Calculated properties

Task: estimate the HSE06 result for monoclinic CaSn2Se3(010) [C2/m, #12] (19.0 Å thick).
Answer: calculated smallest direct gap 0.745 eV

Task: estimate the PBEsol result for monoclinic CrRu5(010) [Cm, #8] (4.0 Å thick).
Answer: work function Φ 4.53 eV

Q: What does rVV10 give for a neutral Te vacancy (site 2 of 4) in HfZr2NbTe8 [P-1] (24-atom cell)?
A: The near-Fermi-level density of states (DOS, window half-width ≈ 0.4 eV) is 0.489 states/eV per atom.

Q: What does HSE06 give for a neutral missing Si atom (Va_Si) (next to 4 Si, 2 Ti and 2 V) in orthorhombic ZrTi2VSi8 [Amm2, #38] (36-atom simulation cell)?
A: The near-Fermi-level density of states (DOS, window half-width ≈ 0.4 eV) is 0.222 states/eV per atom.

Task: estimate the PBEsol result for trigonal Rb2LiRhBr6(10-10) [P-3m1, #164] (18.9 Å thick).
Answer: calculated bandgap 1.41 eV

Q: What does PBEsol give for the (100) surface of La2Ni2Sn [P4/mbm] (3.7 Å film)?
A: The calculated bandgap is 0.00 eV.

Task: estimate the r2SCAN result for ScCrAs2 [R-3m].
Answer: E_f -0.95 eV atom⁻¹

Q: What does HSEsol+SOC give for the (001) surface of KGeTe3 [P-1] (6.5 Å film) (remark: doubtful: it includes the strain energy of another functional's geometry)?
A: The E_surf is 0.28 J/m2.

Task: estimate the HISS result for the (110) surface of MoRu2Ni2 [I4mm] (5.5 Å film).
Answer: near-Fermi-level density of states (DOS, window half-width ≈ 0.2 eV) 0.690 states/eV per atom

Q: What does r2SCAN+rVV10+SOC give for TiNbCo4Al2 [P-4m2]?
A: The near-Fermi-level density of states (DOS, window half-width ≈ 0.4 eV) is 0.768 states/eV per atom.

Task: estimate the r2SCAN result for the (110) surface of La2RuPd [Fm-3m] (5.0 Å film).
Answer: E_surf 0.68 J/m2

Task: estimate the HSE06+D3(BJ) result for a neutral missing S atom (VS) in trigonal SrH2S2 [P-3m1, #164] (45-atom simulation cell).
Answer: calculated widest DOS gap near the Fermi level EF 4.607 eV and calculated HOMO-LUMO gap 4.607 eV

Task: estimate the v2-sregTM result for monoclinic Nb2Te3(100) [C2/m, #12] (12.4 Å thick).
Answer: near-Fermi-level density of states (DOS, window half-width ≈ 0.2 eV) 0.483 states/eV per atom

Task: estimate the r2SCAN+D3(BJ) result for neutral antisite Se on the Te sublattice (SeTe) (next to 3 Pt) in trigonal ZrPt2Se4Te2 [P3m1, #156] (36-atom simulation cell).
Answer: near-Fermi-level density of states (DOS, window half-width ≈ 0.4 eV) 0.203 states/eV per atom

Q: What does PBEsol give for Pt replacing Ir (PtIr) (site 1 of 3) in orthorhombic La2Ir4RhGe3 [C222, #21] (1 in every 12 substituted) (remark: doubtful: it relaxed to a cell whose proportions differ from the given one's by over 8%)?
A: The near-Fermi-level density of states (DOS, window half-width ≈ 0.4 eV) is 0.606 states/eV per atom.

Q: What does HSE06 give for the (11-20) surface of Mg2Zn3Se4Te [R3m] (4.1 Å film)?
A: The mean NN distance is 2.446 angstrom, the extent of the slab's atomic coordinates along the surface normal is 2.746 angstrom and the shortest interatomic contact is 2.384 angstrom.

Q: What does r2SCAN+SOC give for monoclinic Ba3Au2Ge4(110) [C2/m, #12] (8.3 Å thick)?
A: The calculated bandgap is 0.00 eV.

Task: estimate the PBEsol result for monoclinic Ba4Mg4Si3Ge [Pm, #6].
Answer: E_f -0.41 eV atom⁻¹

Task: estimate the PBEsol result for orthorhombic UPO4Cl [Cmcm, #63].
Answer: arithmetic mean of the Voigt and Reuss shear moduli 35.00 GPa, Young's modulus (Voigt–Reuss–Hill average) 95.38 GPa, largest on-site spin moment 1.641 μB, Poisson's ratio (Voigt–Reuss–Hill average) 0.363, longitudinal wave speed cL in a polycrystal 5.310 km/s and aggregate shear-wave velocity VS 2.465 km/s

Q: What does PET-MAD-S 1.6 (machine-learned potential) give for Hf replacing Nb (HfNb) (next to 1 C and 5 N) in monoclinic Ti5Nb3C2N6 [Pm, #6] (1 in every 6 substituted)?
A: The energy of substitution is -1.43 eV.

Q: What does PET-OMat-S (machine-learned potential) give for orthorhombic Nb5VIrAu [Pmm2, #25]?
A: The arithmetic mean of the Voigt and Reuss shear moduli is 76.14 GPa, the Young's modulus (Voigt–Reuss–Hill average) is 202.1 GPa, the highest zone-center phonon frequency of the computed cell is 298.6 cm⁻¹, the ΔE_mix vs. Pm-3 V6IrAu and Pm-3 Nb6IrAu is 33.04 meV atom⁻¹, the Poisson's ratio (Voigt–Reuss–Hill average) is 0.327 and the longitudinal wave speed cL in a polycrystal is 5.198 km/s.

Q: What does r2SCAN give for rhombohedral Ta6Al7(10-11) [R-3m, #166] (4.4 Å thick)?
A: The mean NN distance is 2.594 angstrom, the extent of the slab's atomic coordinates along the surface normal is 3.681 angstrom and the shortest interatomic contact is 2.493 angstrom.

Q: What does r2SCAN give for LiZrPtGa [F-43m]?
A: The volume per atom is 15.7 Å³ per atom.

Q: What does r2SCAN+rVV10 give for the (100) surface of ScInCrF6 [C2] (11.6 Å film)?
A: The valence band maximum below the vacuum level is 5.19 eV.

Task: estimate the HSE12s result for trigonal Li2BaSrBi2(11-20) [P-3m1, #164] (4.9 Å thick).
Answer: electron affinity 2.38 eV

Q: What does PBEsol give for orthorhombic ScSbTe [Pnma, #62]?
A: The incompressibility is 70 GPa.

Q: What does r2SCAN+SOC give for Bi replacing Se (BiSe) (site 1 of 5) in a sheet of NbW4S5Se5 (1 in every 10 substituted) (remark: doubtful)?
A: The work function Φ is 5.22 eV.

Q: What does BEEF-vdW give for monoclinic Ti6RhNi5 [C2/m, #12] (remark: doubtful: it includes the strain energy of another functional's geometry)?
A: The E_f is -0.40 eV atom⁻¹.

Task: estimate the PET-OMat-S (machine-learned potential) result for orthorhombic CaLaIr4AsP3 [Imm2, #44].
Answer: volume per atom 18.1 Å³ per atom

Task: estimate the HISS+SOC result for rhombohedral LiLa2TaO6(11-20) [R-3, #148] (11.3 Å thick) (remark: doubtful: the cells may differ in a second way, such as a distortion that only some of them made, so their differences needn't come from the stated change).
Answer: electron affinity 2.11 eV

Q: What does PBEsol give for PtTiAl3 [P3m1]?
A: The near-Fermi-level density of states (DOS, window half-width ≈ 0.4 eV) is 0.646 states/eV per atom.

Q: What does r2SCAN+SOC give for cubic LiTaIrAl(110) [F-43m, #216] (19.4 Å thick) (remark: doubtful: it includes the strain energy of another functional's geometry)?
A: The E_surf is 2.47 J/m2.